Computed values

crystal & space group & system & lab value & theory & calculated band-gap energy [eV] \\
\hline
NbIr & P21/m, monoclinic & - & NbIr (phase not stated): band gap = 0 eV (a metal, no gap) & HSE06 & 0.0 \\
K2FeGeTe4 & I-42m & +1% uniaxial strain along [001] & - & WC & 0.2 \\
In2Al5As4Sb3 & R3m & - & - & HSE06 & 0.4 \\
ordered PbSi0.5Ge1.5 & Cm, monoclinic & at p = 6 GPa & - & LDA & 0.0 \\